First-principles data

## second transition state in the aqueous cleavage of the Zr-N bond of ZrF3-NH2 (a cluster model of the oxidised surface of a nitride of Zr) by F⁻, 3 further explicit waters, etchant at 1 mol/L, a path on which the metal first binds the new group; at this point: Zr-N breaks
ωB97M-V/SMD//B3LYP-D4 results
Zr-N Wiberg bond order (bond to the leaving group): 0.13
intrinsic atomic orbital charge on the central Zr: 1.82 e
intrinsic atomic orbital charge on the leaving N: -0.85 e